Compound	System	Functional	Remark	Result
the reaction CH2CHCH* → CHCHCH* + H* on Si-terminated hexagonal MoSi2(10-11)	-	r2SCAN+rVV10//rev-vdW-DF2	the same calculation in rev-vdW-DF2 missed its lab check	activation barrier from the adsorbed reactant 0.59 eV
F-transfer step from adsorbed AlF3 to the Mo(321) surface, AlF3* → AlF2* + F*	-	r2SCAN+rVV10//rev-vdW-DF2	the same calculation in rev-vdW-DF2 missed its lab check	activation barrier from the adsorbed reactant 0.38 eV; energy of the transition state relative to the gas-phase reactant -2.70 eV
the reaction CH3CH2OH* → CH3CHOH* + H* on Ru(0001) precovered with 1.3 PhEt per nm²	1.59 nm² cell, PhEt: ethylbenzene	rev-vdW-DF2	this method missed its lab check on clean surfaces' barriers	activation barrier from the adsorbed reactant 0.80 eV; reverse activation barrier from the separately adsorbed products 0.93 eV
reaction Ni(tmeda)Cl2* → NiCl2* + tmeda* on Al/Ni-terminated NiAl(110)	tmeda: tetramethylethylenediamine	r2SCAN+rVV10//rev-vdW-DF2	the same calculation in rev-vdW-DF2 missed its lab check; may be bound too weakly, as this method favours another spin; the path may rise further; only an estimate, as no saddle converged	activation barrier from the adsorbed reactant 0.44 eV; energy of the transition state relative to the gas-phase reactant -1.01 eV
the reaction CHCHCO* → CCHCO* + H* on Rh(111)	-	rev-vdW-DF2	this method missed its lab check	activation barrier from the adsorbed reactant 0.50 eV
H loss from cyclic CCCHCHCHCH* to cyclic CCCCHCHCH* and adsorbed H on Al-terminated RuAl(100)	-	optB88-vdW//rev-vdW-DF2	the same calculation in rev-vdW-DF2 missed its lab check	activation barrier from the adsorbed reactant 1.81 eV
the reaction Ir(CH3NC(CH3)NCH2)(CO)2* → Ir(CO)2* + CH3NC(CH3)NCH2* on Ir(111)	-	RPBE//rev-vdW-DF2	-	activation barrier from the adsorbed reactant 0.25 eV
the reaction CH3NH* → CH3* + NH* on Ni/Si-terminated NiSi(010) (axes b < a < c)	-	r2SCAN+rVV10//rev-vdW-DF2	the same calculation in rev-vdW-DF2 missed its lab check	activation barrier from the adsorbed reactant 1.91 eV